Computed values

PBE0-D3(BJ)//ωB97X-D3(BJ) predicts that the gas-phase dissociative ionization e⁻ + Ru(allyl)I → RuI + allyl⁺ + 2 e⁻ (remark: not checked against measurements) has a 0 K thermochemical threshold energy of 11.32 eV.

optB88-vdW//r²SCAN+rVV10 gives the reaction Mo(NtBu)2(NMe2)2 → Mo(NtBu)2(NMe2)* + NMe2* (Mo(NtBu)2(NMe2)2 = bis(tert-butylimido)bis(dimethylamido)molybdenum) at a full inhibitor layer of ethanol (bound by EtOH → C2H5O* + ½ H2; 6.7 per nm²), less one molecule per cell, on pristine TiN(100) (1.78 nm² cell) (remark: not checked against measurements; a product has no bond to the surface, and might desorb) a ΔE_r for forming the adsorbed products from the non-interacting reactants of 0.34 eV.

optB88-vdW//rev-vdW-DF2 predicts that RuI* on Al-terminated RuAl(100) (remark: the same calculation in rev-vdW-DF2 missed its lab check) has a ΔE_f (vs. Ru(s), HI(g), H2(g)) of -1.02 eV.

PBE0-D3(BJ) gives the gas-phase reaction Ni(iPr-dad)2 → Ni(iPr-dad) + iPr-dad (iPr-dad: 1,4-diisopropyl-1,4-diazabutadiene) (remark: not checked against measurements; a ground state's spin is unsure) a ΔH_r(T = 298 K) of 254.1 kJ/mol and a ΔrS at 298 K, 1 bar of 229 J/(mol K).

r²SCAN with HSE06 band edges gives an As_Te center in paratellurite (tellurium dioxide) (with the pure elements as reservoirs) (remark: not checked against measurements) a formation energy (E_F = E_g/2) of -0.06 eV and a ground-state defect charge for E_F − E_V = E_g/2 of -1 e.

ωB97M-V/C-PCM//B3LYP-D4 predicts that the aqueous oxidation of the Si-Si bond of Si(SiH3)F2-SiH3 (a cluster model of silicon) by HOCl (3 further explicit waters, etchant at 1 mol/L, multistep oxidation) (remark: this method missed its lab check) has a Gibbs free energy of activation ΔG‡ at 25 °C for the greatest climb from the reactants or any previously reached minimum of 77.6 kJ/mol and a log10 k (Eyring, per bond, k in s⁻¹, 25 °C, 1 M etchant) of -0.8.

PW6B95-D3(BJ)//ωB97X-D3(BJ) predicts that an intermediate of the gas-phase oxidative addition Rh(EtCp) + SiH4 → RhH(EtCp)(SiH3) (triplet, with both the old and the new bonds) (remark: not checked against measurements) has a 298 K enthalpy referenced to the isolated reactants of -110.4 kJ/mol.

scalar-relativistic PBE0 gives an isolated pair of neutral H and V atoms (lowest electronic state found, classical scattering by the repulsive part of the potential, by centre-of-mass energy) (remark: not checked against measurements) a MTCS at 100 eV of 0.785 Å², a MTCS at 300 eV of 0.354 Å², a MTCS at 1000 eV of 0.113 Å² and a MTCS at 3000 eV of 0.0309 Å².

PBE0-D3(BJ)/SMD//B3LYP-D4 with no outer waters predicts that the aqueous conversion of [Hg(H2O)6]²⁺ (octahedral, singlet) to [Hg(H2O)5]²⁺ (trigonal bipyramidal, singlet) (balanced by liquid water) (remark: not checked against measurements) has a ΔG° at 25 °C of 5.3 kJ/mol.

HSE06 on r²SCAN geometries predicts that the 30° Shockley partial dislocation in cubic indium arsenide in F-43m (Burgers vector 1/6⟨112⟩, line along ⟨110⟩, glide plane (111), core structure: glide set, with its core atoms paired along the line, dipole array with cores 21 Å apart) (remark: this method missed its lab check; the cell has little or no gap, so it may not be converged) has an E_HOMO − E_VBM(bulk) over both dislocation cores, with bulk E_g = 0.36 eV of 0.24 eV and an energy of the lowest empty state with respect to the top of the bulk valence band, taken over both cores, at a bulk energy gap of 0.36 eV of 0.40 eV.

r²SCAN-D4/SMD//B3LYP-D4 with no outer waters gives the aqueous equilibrium [MoO3(H2SiO4)]²⁻ + H4SiO4 + H2O ⇌ [MoO3(H3SiO4)2(H2O)]²⁻ (ligand, in any protonation state: silicate) (remark: not checked against measurements, and ωB97M-V/SMD's mean absolute error on binding constants is 8.1 log units) a logarithm of the equilibrium constant (log_10 K) at 25 °C of -0.2.

ωB97M-V//ωB97X-D3(BJ) gives the gas-phase dissociative electron attachment e⁻ + Ti(NH2)2(NMe2) → Ti(NH2)2 + NMe2⁻ (remark: not checked against measurements) a 0 K thermochemical threshold energy of 3.07 eV.

transition-state theory on r²SCAN+rVV10 gives the reaction [C2H3O2]* + TiCl4 → Cl* + [C2H3O2]TiCl3* at a full inhibitor layer of acetic acid (bound by AcOH → C2H3O2* + ½ H2; 7.6 per nm²) on clean (0001) surface of ruthenium (1.57 nm² cell, gas at 10 Pa) (remark: not checked against measurements; with estimated vibrations) a log10 of the reaction probability at 250 °C of -16.6.

a collision-limit estimate on r²SCAN-D4//PBE0-D3(BJ) predicts that the gas-phase reaction YCl2(OH) → YCl2 + OH (remark: not checked against measurements) has a common logarithm of an upper bound on the high-pressure-limit rate constant in s⁻¹ at 200 °C of -40.9, a common logarithm of an upper bound on the high-pressure-limit rate constant in s⁻¹ at 300 °C of -30.7 and a common logarithm of an upper bound on the high-pressure-limit rate constant in s⁻¹ at 400 °C of -23.6.

scalar-relativistic r²SCAN predicts that the W + Au system (two neutral atoms in free space) (lowest electronic state found, the interaction energy over the bare nuclei's repulsion) (remark: not checked against measurements; lacks spin-orbit coupling, which matters here) has a screening function Φ(R = 1.1 Å) of 0.00252, a screening function Φ(R = 1.2 Å) of 0.00172, a screening function Φ(R = 1.3 Å) of 0.00118, a screening function Φ(R = 1.4 Å) of 0.000804, a screening function Φ(R = 1.5 Å) of 0.000543 and a screening function Φ(R = 1.6 Å) of 0.000355.

DD-RSH-CAM predicts that Pb on W's site in 2H-WSe2 in P63/mmc (remark: spin-orbit coupling matters here, and is left out; a charge may not be stable) has a transition level ε(+1/0) measured from the VBM of 0.04 eV and a transition level ε(+1/0) measured down from the CBM of 1.47 eV.